First-principles data

Q: What does r²SCAN give for AuRhSnTi [No. 216] (in the unit cell of TiRhCuSn)?
A: The average distance from each atom to its closest neighbor is 2.711 Å and the average of the 8 shortest interatomic distances from the Au site is 2.711 Å.

Task: estimate the HSE result for Hg2Mg3S8Zn3 [No. 156] (in the unit cell of Cd3Hg2Zn3S8).
Answer: average distance from each atom to its closest neighbor 2.451 Å and average of the 4 shortest interatomic distances from the Mg site 2.480 Å

Task: estimate the GGA-PBEsol result for rock-salt AsY [No. 225] (in the unit cell of NpAs).
Answer: average distance from each atom to its closest neighbor 2.853 Å and average of the 6 shortest interatomic distances from the Y site 2.853 Å

Q: What does r²SCAN give for Ag5Cl4F [No. 139] (under biaxial strain of +2.4% in the (001) plane, other dimensions fixed)?
A: The average distance from each atom to its closest neighbor is 2.567 Å, the minimum first-shell coordination distance d_min of F is 2.495 Å and the longest F bond length in the first coordination shell is 2.633 Å.

Task: estimate the r²SCAN result for perovskite FeO3Sr (under biaxial strain of +2% in the (111) plane, other dimensions fixed).
Answer: average distance from each atom to its closest neighbor 2.100 Å, minimum first-shell coordination distance d_min of Fe 1.943 Å and longest Fe bond length in the first coordination shell 1.943 Å

Task: estimate the r²SCAN result for Fe8MnPdPt2 [No. 38] (under +2.25% shear between [001] and [010]) (remark: not the ground state).
Answer: average distance from each atom to its closest neighbor 2.543 Å, minimum first-shell coordination distance d_min of Fe 2.515 Å and longest Fe bond length in the first coordination shell 2.831 Å

Q: What does HSE give for CrSi2 [Fddd] (+3.38% shear strain between [010] and [100])?
A: The average distance from each atom to its closest neighbor is 2.437 Å, the minimum first-shell coordination distance d_min of Cr is 2.439 Å and the longest Cr bond length in the first coordination shell is 2.547 Å.

Task: estimate the r²SCAN result for Ba2Ga3Pd [No. 69] (remark: doubtful).
Answer: average distance from each atom to its closest neighbor 2.830 Å and lattice constant c 15.02 Å

Task: estimate the r²SCAN result for PtNi3SiGe [P-6m2] (on the lattice of CoNi3SiGe).
Answer: average distance from each atom to its closest neighbor 2.287 Å and average of the 11 shortest interatomic distances from the Pt site 2.497 Å

Q: What does r²SCAN give for Co5Pd [No. 164] (in the unit cell of Ir5Pd)?
A: The average distance from each atom to its closest neighbor is 2.672 Å and the average of the 12 shortest interatomic distances from the Co site is 2.716 Å.

Task: estimate the r²SCAN result for Ag7Cu [No. 166] (under biaxial strain of -3% in the (0001) plane, other dimensions fixed).
Answer: average distance from each atom to its closest neighbor 2.745 Å, minimum first-shell coordination distance d_min of Cu 2.657 Å and longest Cu bond length in the first coordination shell 2.798 Å

Q: What does GGA-PBEsol give for VTi2C2 [P63/mmc] (on the lattice of HfTi2C2)?
A: The average distance from each atom to its closest neighbor is 2.095 Å and the average of the 6 shortest interatomic distances from the V site is 2.176 Å.

Q: What does HSE give for BaBi2HfO6 [No. 146] (under +1.5% shear between [0001] and [1-100])?
A: The average distance from each atom to its closest neighbor is 2.176 Å, the minimum first-shell coordination distance d_min of Bi is 2.184 Å and the longest Bi bond length in the first coordination shell is 2.696 Å.

Task: estimate the GGA-PBEsol result for Fe3Ni4Pt [No. 12] (under biaxial strain of -4.5% in the (010) plane, other dimensions fixed).
Answer: average distance from each atom to its closest neighbor 2.360 Å, minimum first-shell coordination distance d_min of Fe 2.341 Å and longest Fe bond length in the first coordination shell 2.520 Å

Task: estimate the r²SCAN result for C3SiTa3V [No. 160] (in the unit cell of ZrTa3C3Si).
Answer: average distance from each atom to its closest neighbor 2.282 Å and average of the 6 shortest interatomic distances from the V site 2.202 Å

Q: What does HSE give for ilmenite-type LiNbO3 [No. 148] (under +3.6% shear between [1-100] and [0001])?
A: The average distance from each atom to its closest neighbor is 1.924 Å, the minimum first-shell coordination distance d_min of Nb is 1.872 Å and the longest Nb bond length in the first coordination shell is 2.124 Å.

Q: What does r²SCAN give for GeSi [No. 58] (in the unit cell of SiSn)?
A: The average distance from each atom to its closest neighbor is 2.553 Å and the average of the 4 shortest interatomic distances from the Ge site is 2.620 Å.

Task: estimate the r²SCAN result for Ru2TaTi [No. 51] (under biaxial strain of +1.5% in the (010) plane, other dimensions fixed).
Answer: average distance from each atom to its closest neighbor 2.590 Å, minimum first-shell coordination distance d_min of Ta 2.600 Å and longest Ta bond length in the first coordination shell 3.259 Å

Q: What does GGA-PBEsol give for Co3Zn [No. 44] (in the unit cell of Rh3Zn)?
A: The average distance from each atom to its closest neighbor is 2.538 Å and the average of the 12 shortest interatomic distances from the Co site is 2.669 Å.

Q: What does r2SCAN+rVV10 give for BGaN2 [No. 39] (in the unit cell of AlBN2)?
A: The average distance from each atom to its closest neighbor is 1.537 Å and the average of the 3 shortest interatomic distances from the Ga site is 1.821 Å.

Task: estimate the HSE result for Mg2Zn3Se2O3 [P1] (on the lattice of Mg2Zn3S2O3).
Answer: average distance from each atom to its closest neighbor 2.043 Å and average of the 4 shortest interatomic distances from the Se site 2.429 Å

Q: What does r²SCAN give for Co2MnPb [No. 225] (in the unit cell of MnCo2Sn)?
A: The average distance from each atom to its closest neighbor is 2.579 Å and the average of the 8 shortest interatomic distances from the Pb site is 2.579 Å.

Task: estimate the r²SCAN result for Al4Pt2Ru [No. 160] (in the unit cell of Ni2RuAl4).
Answer: average distance from each atom to its closest neighbor 2.507 Å and average of the 12 shortest interatomic distances from the Pt site 2.671 Å

Task: estimate the r2SCAN+rVV10 result for Pt2TaTe6 [C2/m] (on the lattice of Zr2TaTe6).
Answer: average distance from each atom to its closest neighbor 2.712 Å and average of the 6 shortest interatomic distances from the Pt site 2.702 Å